Calculations on CdMn₃N (space group Pm-3m) with DFT (LDA) yield a noncollinear stabilization energy relative to the most stable collinear configuration of 18.6 meV per magnetic atom, a non-collinear energy gain ΔE at fixed cell and atomic positions of 20.8 meV per magnetic atom, a stabilisation energy of non-coplanar magnetic order with respect to the lowest-energy planar or collinear order of 0.0 meV per magnetic atom, an E(trial's own order) − E(lowest order found, collinear or not) of 81.1 meV per magnetic atom, a ∠(S_i, S_j) for the closest spins that are neither parallel nor antiparallel of 120 ° and a resultant moment per magnetic site with spin orientations relaxed of 0.00 Bohr magnetons.
Calculations on orthorhombic-I O₂Zr (space group Pbca) with DFT-PBEsol yield a ΔE_f of -3.51 eV/atom. In experiments on O2Zr (baddeleyite, P21/c), the formation enthalpy is -258.2 kcal/mol.
With DFT (r2SCAN), we obtain for Fe₄O₉PbTe (space group Pmc2₁) a magnetization M of 0.00 μB/atom.
With r2SCAN+U, we obtain for La2Mo2O7 (space group I41/a) a shear modulus of 81 GPa and a Young's modulus of 211 GPa.